Calculated properties

- Cs2NaCdF6 [Fm-3m], +1.2% biaxial strain in the (001) plane: MS1 atomic volume 18.7 A^3/atom
- marcasite-type RuAs2 [Pnnm], [001] axis strained uniaxially by +2%: r²SCAN (remark: without LO-TO splitting) top zone-centre optical mode 301 cm-1
- SmTlSe2 [R-3m]: SevenNet-l3i5 (machine-learned potential) lowest zone-center optical phonon frequency (negative if imaginary) 37.63 cm-1
- Ca3Hf2ZrBi6 [C2/m]: HSE06 DOS within ~0.4 eV of EF 0.191 states/eV per atom, ΔH_mix relative to CaZrBi2 (R-3m) and CaHfBi2 (R-3m) 0.128 meV/atom
- CdBeSSe [Pmn2_1], +0.8% isotropic strain within the (001) plane: PBEsol lowest zone-center optical phonon frequency (negative if imaginary) 46.01 cm-1, one-third of the trace of the high-frequency dielectric tensor 6.324, directionally averaged long-wavelength refractive index 2.515
- Ti2Ga3N5 [Imm2], on the lattice of Sc2Ga3N5: r²SCAN lowest zone-center optical phonon frequency (negative if imaginary) 105.4 cm-1
- Ca2SnGeSe4 [P2/m]: RPA@r2SCAN formation energy from the elements -1.19 eV atom⁻¹
- ordered Sr0.75Ca1.25As [C2]: PBEsol shear sound speed (polycrystalline) 2.650 km s⁻¹, Debye temperature from elastic constants 286.1 K